Ruddlesden–Popper Sr3Ti2O7 (I4/mmm), Co substituting for Ti, 1 in 4 / HSE06 / calculated occupied-unoccupied gap: 1.922 eV / M_tot per cell: 1 μ_B / maximum spin magnetic moment on a single atom: 0.949 μ_B
ordered Hg0.5Zn0.5SnSb2 (I-4) / r²SCAN / calculated occupied-unoccupied gap: 0.000 eV